Computed values

an isolated pair of neutral O and I atoms, lowest electronic state found, relative to the separate atoms by scalar-relativistic r2SCAN (remark: not checked against measurements) → interaction energy (0.2 Å apart) 7803.6 eV, interaction energy (0.25 Å apart) 4810.4 eV, interaction energy (0.3 Å apart) 3169.7 eV, interaction energy (0.35 Å apart) 2208.9 eV, interaction energy (0.4 Å apart) 1591.6 eV, interaction energy (0.45 Å apart) 1160.9 eV
two-atom system of uncharged Ge and Tc in free space, lowest-lying state found, measured from the free-atom dissociation limit by scalar-relativistic Hartree-Fock (remark: not checked against measurements) → interaction energy (0.7 Å apart) 631.1 eV, interaction energy (0.8 Å apart) 382.4 eV, interaction energy (0.9 Å apart) 242.2 eV, interaction energy (1 Å apart) 156.5 eV, interaction energy (1.1 Å apart) 102.1 eV, interaction energy (1.2 Å apart) 67.51 eV
an isolated pair of neutral Ar and Ag atoms, lowest electronic state found, relative to the separate atoms by scalar-relativistic MP2 (remark: not checked against measurements) → interaction energy (1.3 Å apart) 35.43 eV, interaction energy (1.4 Å apart) 23.69 eV, interaction energy (1.5 Å apart) 15.79 eV, interaction energy (1.6 Å apart) 10.50 eV, interaction energy (1.8 Å apart) 4.688 eV, interaction energy (2 Å apart) 2.170 eV
two-atom system of uncharged Na and Cs in free space, lowest-lying state found, measured from the free-atom dissociation limit by scalar-relativistic Hartree-Fock (remark: not checked against measurements) → interaction energy (0.6 Å apart) 692.8 eV, interaction energy (0.7 Å apart) 432.0 eV, interaction energy (0.8 Å apart) 269.0 eV, interaction energy (0.9 Å apart) 170.7 eV, interaction energy (1 Å apart) 112.5 eV, interaction energy (1.1 Å apart) 77.28 eV
two-atom system of uncharged Na and Pt in free space, lowest-lying state found, measured from the free-atom dissociation limit by scalar-relativistic MP2 (remark: not checked against measurements; lacks spin-orbit coupling, which matters here) → interaction energy (0.9 Å apart) 158.8 eV, interaction energy (1 Å apart) 99.78 eV, interaction energy (1.1 Å apart) 62.93 eV, interaction energy (1.2 Å apart) 39.87 eV, interaction energy (1.3 Å apart) 24.77 eV, interaction energy (1.4 Å apart) 15.26 eV
an isolated pair of neutral Ar and Zr atoms, lowest electronic state found, relative to the separate atoms by scalar-relativistic MP2 (remark: not checked against measurements) → interaction energy (1.4 Å apart) 28.93 eV, interaction energy (1.5 Å apart) 20.20 eV, interaction energy (1.6 Å apart) 14.13 eV, interaction energy (1.8 Å apart) 6.693 eV, interaction energy (2 Å apart) 3.166 eV, interaction energy (2.2 Å apart) 1.571 eV
two-atom system of uncharged Ne and Sb in free space, lowest-lying state found, measured from the free-atom dissociation limit by scalar-relativistic Hartree-Fock (remark: not checked against measurements) → interaction energy (0.2 Å apart) 9270.4 eV, interaction energy (0.25 Å apart) 5708.1 eV, interaction energy (0.3 Å apart) 3770.5 eV, interaction energy (0.35 Å apart) 2633.5 eV, interaction energy (0.4 Å apart) 1890.2 eV, interaction energy (0.45 Å apart) 1369.1 eV
an isolated pair of neutral Br and Cs atoms, lowest electronic state found, relative to the separate atoms by scalar-relativistic CCSD(T) (remark: not checked against measurements) → interaction energy (2.2 Å apart) 0.812 eV, interaction energy (2.4 Å apart) -1.771 eV, interaction energy (2.6 Å apart) -3.112 eV
an isolated pair of neutral Co and Br atoms, lowest electronic state found, relative to the separate atoms by scalar-relativistic PBE0 (remark: not checked against measurements) → interaction energy (0.25 Å apart) 9712.4 eV, interaction energy (0.3 Å apart) 6402.4 eV, interaction energy (0.35 Å apart) 4279.1 eV, interaction energy (0.4 Å apart) 2913.0 eV, interaction energy (0.45 Å apart) 2062.0 eV, interaction energy (0.5 Å apart) 1510.1 eV
single gas-phase pair of neutral Au atoms, lowest-lying state found, measured from the free-atom dissociation limit by scalar-relativistic Hartree-Fock (remark: not checked against measurements) → interaction energy (1 Å apart) 363.4 eV, interaction energy (1.1 Å apart) 233.8 eV, interaction energy (1.2 Å apart) 152.2 eV, interaction energy (1.3 Å apart) 101.1 eV, interaction energy (1.4 Å apart) 66.69 eV, interaction energy (1.5 Å apart) 43.83 eV
two-atom system of uncharged Mg and Fe in free space, lowest-lying state found, measured from the free-atom dissociation limit by scalar-relativistic Hartree-Fock (remark: not checked against measurements) → interaction energy (1.6 Å apart) 7.889 eV, interaction energy (1.8 Å apart) 5.080 eV, interaction energy (2 Å apart) 3.124 eV, interaction energy (2.2 Å apart) 1.930 eV, interaction energy (2.4 Å apart) 1.295 eV
two-atom system of uncharged O and Cs in free space, lowest-lying state found, measured from the free-atom dissociation limit by scalar-relativistic PBE0 (remark: not checked against measurements) → interaction energy (1.8 Å apart) -1.841 eV, interaction energy (2 Å apart) -2.821 eV
two-atom system of uncharged P and Sb in free space, lowest-lying state found, measured from the free-atom dissociation limit by scalar-relativistic Hartree-Fock (remark: not checked against measurements; the basis may hold a barely bound electron too tightly) → interaction energy (0.4 Å apart) 2644.9 eV
an isolated pair of neutral In and W atoms, lowest electronic state found, relative to the separate atoms by scalar-relativistic CCSD(T) (remark: not checked against measurements; lacks spin-orbit coupling, which matters here) → interaction energy (1.1 Å apart) 176.1 eV, interaction energy (1.2 Å apart) 116.1 eV, interaction energy (1.3 Å apart) 77.29 eV, interaction energy (1.4 Å apart) 51.26 eV, interaction energy (1.5 Å apart) 33.95 eV, interaction energy (1.6 Å apart) 22.42 eV
an isolated pair of neutral Ne and Rh atoms, lowest electronic state found, relative to the separate atoms by scalar-relativistic Hartree-Fock (remark: not checked against measurements) → interaction energy (0.5 Å apart) 893.1 eV, interaction energy (0.6 Å apart) 486.9 eV, interaction energy (0.7 Å apart) 284.0 eV, interaction energy (0.8 Å apart) 176.4 eV, interaction energy (0.9 Å apart) 112.9 eV, interaction energy (1 Å apart) 73.43 eV
two-atom system of uncharged F and Cl in free space, lowest-lying state found, measured from the free-atom dissociation limit by scalar-relativistic MP2 (remark: not checked against measurements) → interaction energy (0.1 Å apart) 11320.8 eV, interaction energy (0.125 Å apart) 7949.5 eV, interaction energy (0.15 Å apart) 5870.3 eV, interaction energy (0.2 Å apart) 3478.6 eV, interaction energy (0.25 Å apart) 2191.9 eV, interaction energy (0.3 Å apart) 1450.5 eV
single gas-phase pair of neutral S atoms, lowest-lying state found, measured from the free-atom dissociation limit by scalar-relativistic MP2 (remark: not checked against measurements) → interaction energy (0.45 Å apart) 872.4 eV, interaction energy (0.5 Å apart) 646.2 eV, interaction energy (0.6 Å apart) 380.4 eV, interaction energy (0.7 Å apart) 241.8 eV, interaction energy (0.8 Å apart) 162.0 eV, interaction energy (0.9 Å apart) 108.1 eV
an isolated pair of neutral Sr and Ir atoms, lowest electronic state found, relative to the separate atoms by scalar-relativistic r2SCAN (remark: not checked against measurements) → interaction energy (0.35 Å apart) 9906.5 eV, interaction energy (0.4 Å apart) 6818.1 eV, interaction energy (0.45 Å apart) 4795.3 eV, interaction energy (0.5 Å apart) 3396.9 eV, interaction energy (0.6 Å apart) 1803.7 eV, interaction energy (0.7 Å apart) 1037.8 eV
an isolated pair of neutral Ni and Zn atoms, lowest electronic state found, relative to the separate atoms by scalar-relativistic r2SCAN (remark: not checked against measurements) → interaction energy (2 Å apart) -0.350 eV, interaction energy (2.2 Å apart) -0.760 eV
two-atom system of uncharged Y and Os in free space, lowest-lying state found, measured from the free-atom dissociation limit by scalar-relativistic Hartree-Fock (remark: not checked against measurements; lacks spin-orbit coupling, which matters here) → interaction energy (1.1 Å apart) 141.0 eV, interaction energy (1.2 Å apart) 87.04 eV, interaction energy (1.3 Å apart) 53.59 eV, interaction energy (1.4 Å apart) 32.67 eV, interaction energy (1.5 Å apart) 19.70 eV, interaction energy (1.6 Å apart) 11.85 eV
an isolated pair of neutral Li and Mg atoms, lowest electronic state found, relative to the separate atoms by scalar-relativistic Hartree-Fock (remark: not checked against measurements) → interaction energy (0.05 Å apart) 7510.7 eV, interaction energy (0.07 Å apart) 4828.8 eV, interaction energy (0.1 Å apart) 2910.1 eV, interaction energy (0.125 Å apart) 2057.7 eV, interaction energy (0.15 Å apart) 1517.2 eV, interaction energy (0.2 Å apart) 901.6 eV
two-atom system of uncharged K and Bi in free space, lowest-lying state found, measured from the free-atom dissociation limit by scalar-relativistic ωB97M-V (remark: not checked against measurements; lacks spin-orbit coupling, which matters here) → interaction energy (1.8 Å apart) 10.77 eV, interaction energy (2 Å apart) 5.281 eV, interaction energy (2.2 Å apart) 2.584 eV, interaction energy (2.4 Å apart) 1.033 eV, interaction energy (2.6 Å apart) -0.008 eV, interaction energy (2.8 Å apart) -0.661 eV
two-atom system of uncharged Ne and Zn in free space, lowest-lying state found, measured from the free-atom dissociation limit by scalar-relativistic r2SCAN (remark: not checked against measurements) → interaction energy (0.15 Å apart) 10105.0 eV, interaction energy (0.2 Å apart) 5764.2 eV, interaction energy (0.25 Å apart) 3661.0 eV, interaction energy (0.3 Å apart) 2439.5 eV, interaction energy (0.35 Å apart) 1640.0 eV, interaction energy (0.4 Å apart) 1133.3 eV
an isolated pair of neutral B atoms, lowest electronic state found, relative to the separate atoms by scalar-relativistic Hartree-Fock (remark: not checked against measurements) → interaction energy (0.05 Å apart) 5362.3 eV, interaction energy (0.07 Å apart) 3460.0 eV, interaction energy (0.1 Å apart) 2113.0 eV, interaction energy (0.125 Å apart) 1521.8 eV, interaction energy (0.15 Å apart) 1144.4 eV, interaction energy (0.2 Å apart) 695.9 eV
two-atom system of uncharged Ne and Al in free space, lowest-lying state found, measured from the free-atom dissociation limit by scalar-relativistic r2SCAN (remark: not checked against measurements) → interaction energy (0.1 Å apart) 9782.3 eV, interaction energy (0.15 Å apart) 5085.8 eV, interaction energy (0.2 Å apart) 3059.7 eV, interaction energy (0.25 Å apart) 1957.5 eV, interaction energy (0.3 Å apart) 1298.8 eV, interaction energy (0.35 Å apart) 891.9 eV
two-atom system of uncharged As and Re in free space, lowest-lying state found, measured from the free-atom dissociation limit by scalar-relativistic r2SCAN (remark: not checked against measurements; lacks spin-orbit coupling, which matters here) → interaction energy (1 Å apart) 188.5 eV, interaction energy (1.1 Å apart) 119.0 eV, interaction energy (1.2 Å apart) 76.18 eV, interaction energy (1.3 Å apart) 48.21 eV, interaction energy (1.4 Å apart) 29.87 eV, interaction energy (1.5 Å apart) 17.19 eV
two-atom system of uncharged Ti and Re in free space, lowest-lying state found, measured from the free-atom dissociation limit by scalar-relativistic MP2 (remark: not checked against measurements; lacks spin-orbit coupling, which matters here) → interaction energy (1 Å apart) 122.1 eV, interaction energy (1.1 Å apart) 70.00 eV, interaction energy (1.2 Å apart) 38.20 eV, interaction energy (1.6 Å apart) -2.363 eV
two-atom system of uncharged Al and Sb in free space, lowest-lying state found, measured from the free-atom dissociation limit by scalar-relativistic PBE0 (remark: not checked against measurements) → interaction energy (0.2 Å apart) 11630.8 eV, interaction energy (0.25 Å apart) 7171.2 eV, interaction energy (0.3 Å apart) 4774.0 eV, interaction energy (0.35 Å apart) 3325.2 eV, interaction energy (0.45 Å apart) 1695.0 eV, interaction energy (0.5 Å apart) 1253.0 eV
two-atom system of uncharged Sb and Lu in free space, lowest-lying state found, measured from the free-atom dissociation limit by scalar-relativistic LDA (remark: not checked against measurements) → interaction energy (0.4 Å apart) 7999.4 eV, interaction energy (0.45 Å apart) 5495.8 eV, interaction energy (0.5 Å apart) 3885.5 eV, interaction energy (0.6 Å apart) 2098.1 eV, interaction energy (0.7 Å apart) 1197.1 eV, interaction energy (0.8 Å apart) 702.1 eV
two-atom system of uncharged K and Sc in free space, lowest-lying state found, measured from the free-atom dissociation limit by scalar-relativistic r2SCAN (remark: not checked against measurements) → interaction energy (1.1 Å apart) 62.01 eV, interaction energy (1.2 Å apart) 43.16 eV, interaction energy (1.3 Å apart) 30.35 eV, interaction energy (1.4 Å apart) 21.31 eV, interaction energy (1.5 Å apart) 14.93 eV, interaction energy (1.6 Å apart) 10.44 eV
two-atom system of uncharged Mn and Pd in free space, lowest-lying state found, measured from the free-atom dissociation limit by scalar-relativistic ωB97M-V (remark: not checked against measurements) → interaction energy (0.25 Å apart) 11653.6 eV, interaction energy (0.3 Å apart) 7490.6 eV, interaction energy (0.35 Å apart) 5030.8 eV, interaction energy (0.4 Å apart) 3503.2 eV, interaction energy (0.45 Å apart) 2509.4 eV, interaction energy (0.5 Å apart) 1847.8 eV
two-atom system of uncharged In and Hg in free space, lowest-lying state found, measured from the free-atom dissociation limit by scalar-relativistic MP2 (remark: not checked against measurements) → interaction energy (1.5 Å apart) 39.88 eV, interaction energy (1.6 Å apart) 25.93 eV, interaction energy (1.8 Å apart) 10.85 eV, interaction energy (2 Å apart) 4.371 eV, interaction energy (2.2 Å apart) 1.569 eV, interaction energy (2.4 Å apart) 0.365 eV